DFT results

An O vacancy (charge +2) in amorphous phase of In-Ga-Zn-O with 3:1:2 cation stoichiometry was studied in DFT-r2SCAN (remark: not checked against measurements; a learned potential made the glass; with the core hole its sign may differ; some sites aren't minima in HSE06; some sites include a lasting rearrangement of the glass), where its 1σ scatter of initial-state O 1s core-level binding-energy shifts over 29 sites, each averaged over the O within 4 Å of the defect, with respect to the same atoms in the defect-free structure equals 0.13 eV.
Within harmonic transition-state theory on r²SCAN+rVV10//rev-vdW-DF2, the CH2CO* fragmentation step giving CH2* + CO* on an Rh(100) slab (remark: the same calculation in rev-vdW-DF2 missed its lab check on barriers) is found to have a log10 k_f(200 °C) in s⁻¹ of 6.3, a log10 k_f(300 °C) in s⁻¹ of 7.7, a log10 k_f(400 °C) in s⁻¹ of 8.7, a log10 of the site-normalized backward rate constant in s⁻¹ at unit coverages, 300 °C of 1.0 and a log10 of the reactive uptake coefficient per gas-surface collision at T = 300 °C of 0.0.